Calculated properties

PBEsol run on otherwise H-saturated Si(110) surface, band of the umbrella of CH3 bonded to Ga (2 modes per cell) at the reacting site after the step Ga(CH3)3(g) → Ga(CH3)2* + CH3* (at two bonded surface atoms (bare Si and bare Si)), supercell cross-section 1.3 nm² (remark: the product may have lower forms) finished: intensity-weighted mean harmonic frequency = 1150 cm^-1
r²SCAN run on zinc-blende InP, H–Mg complex (H_i–Mg_In), charge 0, C3v symmetry, local vibrational mode: the 5th highest of 8, mostly of atoms other than the defect's H and Mg, in a phonon gap (remark: its lab check passed, but had no case like this; the cell may be too small) finished: ν_harm = 283 cm^-1
r²SCAN+rVV10 run on Si0.5Ge0.5(100), with OH on each dimer's Si and H on its Ge, on alternate sides of the row, band of the bend of GeH bonded to Ge and two Si (2 modes per cell) at the reacting site before the step O-H* + SiMe3(NMe2) → O-SiMe3* + HNMe2, 1.2 nm² cell (remark: one random arrangement of the alloy) finished: intensity-weighted mean harmonic frequency = 562 cm^-1, harmonic vibrational frequency upon H-to-D isotopic substitution = 401 cm^-1
rev-vdW-DF2 run on OH-terminated α-cristobalite SiO2(101) with 4.9 single Si-OH groups per nm², band of the bend of OH bonded to Hf and Si (one mode per cell) at the reacting site after the step Hf-O-H* + SiH(NMe2)3 → Hf-O-SiH(NMe2)2* + HNMe2 (earlier: HfCl4 binds at O-H and loses Cl as HCl, then H2O replaces the grafted group's Cl with OH, releasing HCl (three times)), supercell cross-section 1.6 nm² (remark: such values missed their lab check in r2SCAN+rVV10; the product may have lower forms) finished: ν̃_harm = 989 cm^-1
PBEsol run on β-Si3N4(0001) with NH2 and NH coverages of 6.0 and 6.0 nm⁻², band of the antisymmetric N-H stretch of NH2 bonded to Si (one mode per cell) at the reacting site after the step N-H* + HfI4 → N-HfI3* + HI, supercell cross-section 1.5 nm² (remark: such values missed their lab check in r2SCAN+rVV10; the product may have lower forms) finished: ν̃_harm = 3507 cm^-1
rev-vdW-DF2 run on clean Ru(0001), band of the wag of H bonded to B and Ru (the lower in wavenumber of 2 such; one mode per cell) at the reacting site after the step BH3 → BH2* + H*, supercell cross-section 1.0 nm² (remark: such values missed their lab check in r2SCAN+rVV10; the product may have lower forms) finished: ν̃_harm = 505 cm^-1
PBEsol at r²SCAN's lattice run on monoclinic HfO2, S–Ca complex (SO–CaHf), charge +4, at a 3-fold site of O, C1 symmetry, local vibrational mode: the 2nd highest of 3 (remark: its lab check passed, but had no case like this; the structure may be metastable in r2SCAN) finished: ν_harm = 827 cm^-1
HSE06 at r²SCAN's lattice run on zinc-blende GaAs (F-43m), Be–As complex (BeGa–AsGa), charge 0, Cs symmetry, local vibrational mode: the highest of 3 finished: harmonic vibrational frequency (64-site supercell, single k-point) = 500 cm^-1
r²SCAN+rVV10 run on clean Ir(111), band of the Ir-H stretch of IrH bonded to 9 Ir (2 modes per cell) at the reacting site after the step H2 → H* + H* (H2 dissociates at a bond to H), supercell cross-section 1.0 nm² (remark: such values missed their lab check in r2SCAN+rVV10; the product may have lower forms) finished: intensity-weighted mean harmonic frequency = 2198 cm^-1, anharmonic frequency (Morse estimate) = 2114 cm^-1, harmonic vibrational frequency upon H-to-D isotopic substitution = 1558 cm^-1
rev-vdW-DF2 run on bare Mo(110), band of the twist of CH2 bonded to C and three Mo (mixed with the antisymmetric deformation of CH3 bonded to C; rock of CH3 bonded to C; one mode per cell) at the reacting site after the step ZnEt2 → ZnEt* + Et*, 1.1 nm² cell (remark: such values missed their lab check in r2SCAN+rVV10; the product may have lower forms) finished: ν̃_harm = 1130 cm^-1
RPBE at r²SCAN's lattice run on corundum (Al2O3), N–N complex (NO–NO), charge +1, C1 symmetry, local vibrational mode: the only one, mainly a stretch of N-N (remark: its lab check passed, but had no case like this) finished: ν_harm = 956 cm^-1